DFT results

monoclinic HfO₂ in P2₁/c, #14, point defect Ir_Hf, net spin 0 μB at charge +1 and 1 μB at charge 0 / HISS + one-dimensional multiphonon theory with HSE06 coupling (remark: the spin is unsure; a lower electronic state was found; the host also self-traps holes; such values missed their lab check badly, and real capture can be far faster) / direct multiphonon hole capture cross-section at 300 K, charge state 0: 1.3e-16 cm²